Calculated properties

SiO$_{2}$ (amorphous, dried, strained and exposed Si, free OH: 1.4/nm²), C atom (bonded to 2 H, C and P) of intact adsorbed BuPO3H2, surface concentration Γ = 0.69 nm⁻² by PBEsol ΔSCF on r2SCAN+rVV10 geometries (remark: not checked against measurements; one small patch, and a learned potential made the glass; the surface is metastable, as it has a lower form; at best metastable, as a reacted form is lower) -> core-level C 1s binding-energy shift (relative to C bonded to 2 H, C and P in gaseous BuPO3H2) 0.97 eV
Ru(dmbd)(CO)3 adsorbed on Ru(0001) precovered with 7.5 NH per nm², 1.59 nm² cell, dmbd: 2,3-dimethylbutadiene by rev-vdW-DF2 (remark: this method missed its lab check on clean surfaces) -> adsorption energy, with more negative values meaning stronger binding -2.96 eV